Simulation summary

Re_W in free-standing monolayer 2H-WSe$_2$ under 2% biaxial compressive strain / hybrid DFT (HSE06) (remark: a hybrid suits the metal reservoir poorly; not checked against measurements) / neutral-state formation energy with hcp rhenium and body-centred cubic tungsten as the reference phases 1.52 eV
N on Se's site in free-standing monolayer 1T-HfSe2 / r²SCAN+rVV10 (remark: depends on the cell's size; a lower bound, as the guest's own compounds aren't counted; not checked against measurements) / E$_{form}$ of the neutral defect, Hf-rich, N reference: N$_2$ gas -1.66 eV / E$_{form}$ of the neutral defect, Se-rich, N reference: N$_2$ gas 0.54 eV
Na adsorbed on free-standing monolayer 1T-SnS$_2$ / hybrid DFT (HSE06) (remark: depends on the cell's size; not checked against measurements) / formation energy of the neutral defect relative to bulk bcc Na -1.06 eV
In on Ga's site in free-standing monolayer GaSe / hybrid DFT (HSE06) (remark: not checked against measurements) / formation energy in the 0 charge state from solid In and solid Ga 0.24 eV
Zn_BV_N centre in freestanding single-layer hexagonal BN / hybrid DFT (HSE06) (remark: a lower bound, as the guest's own compounds aren't counted; not checked against measurements) / defect formation energy in the neutral charge state, B-rich limit, hcp Zn reference 5.59 eV / defect formation energy in the neutral charge state, N-rich limit, hcp Zn reference 5.59 eV
2% biaxially tensile-strained free-standing ML 2H-MoS$_2$ containing one N_S defect / r²SCAN+rVV10 (remark: a lower bound, as the guest's own compounds aren't counted; not checked against measurements) / E$_{form}$ of the neutral defect, Mo-rich, N reference: N$_2$ gas 0.66 eV / E$_{form}$ of the neutral defect, S-rich, N reference: N$_2$ gas 2.02 eV
interstitial S inside the layer in free-standing monolayer WSSe (Janus 2H) / r²SCAN+rVV10 (remark: the same atoms are lower as another defect; not checked against measurements) / E$_f$^0 referenced to α-sulfur 5.37 eV
P on Sb's site in free-standing monolayer antimonene (buckled honeycomb) / hybrid DFT (HSE06) (remark: not checked against measurements) / formation energy when neutral (from black P and solid Sb) 0.25 eV / formation energy when neutral (with Sb from the monolayer itself and the rest from the elements) 0.31 eV
Ag_S defect in a free-standing 2H-WS$_2$ monolayer / hybrid DFT (HSE06) (remark: a lower bound, as the guest's own compounds aren't counted; not checked against measurements) / formation energy of the neutral defect, W-rich, relative to face-centred cubic Ag 2.32 eV / formation energy of the neutral defect, S-rich, relative to face-centred cubic Ag 3.69 eV
monolayer puckered GeS (free-standing) containing C_S / r²SCAN+rVV10 (remark: not checked against measurements) / formation energy when neutral (from graphite and α-S) 3.99 eV
CH on Te's site in free-standing monolayer 2H-MoTe2 / hybrid DFT (HSE06) (remark: not checked against measurements) / formation energy when neutral (from graphite, H2 gas and solid Te) 2.09 eV
CH at an selenium site in freestanding monolayer 2H-MoSe$_2$ / hybrid DFT (HSE06) (remark: a lower bound, as the guest's own compounds aren't counted; not checked against measurements) / E$_{form}$ (neutral), Mo-rich, C from graphite and H from H$_2$(g) 1.43 eV / E$_{form}$ (neutral), Se-rich, C from graphite and H from H$_2$(g) 2.58 eV
Sb adsorbed on free-standing monolayer 1T-PtSe$_2$ / rev-vdW-DF2 (remark: depends on the cell's size; not checked against measurements) / formation energy for q = 0 with μ_Sb = E(bulk Sb) 1.41 eV
monolayer puckered SnSe (free-standing) containing Se_Sn / r²SCAN+rVV10 (remark: the same atoms are lower as another defect; not checked against measurements) / formation enthalpy of the neutral defect relative to solid Se and α-Sn 1.68 eV / zero-charge formation energy in Sn-rich growth conditions 2.33 eV / zero-charge formation energy in Se-rich growth conditions 1.02 eV
(CO)_Se in free-standing monolayer InSe / rev-vdW-DF2 (remark: the same atoms are lower as another defect; a lower bound, as the guest's own compounds aren't counted; not checked against measurements) / E$_{form}$ (neutral), In-rich, C from graphite and O from O$_2$(g) 0.62 eV / E$_{form}$ (neutral), Se-rich, C from graphite and O from O$_2$(g) 1.51 eV
a vacancy of As beside a vacancy of As in free-standing monolayer arsenene (buckled honeycomb) / rev-vdW-DF2 (remark: depends on the cell's size; not checked against measurements) / formation energy for q = 0 with μ_As = E(bulk As) 1.94 eV / formation energy when neutral (with As from the monolayer itself) 2.19 eV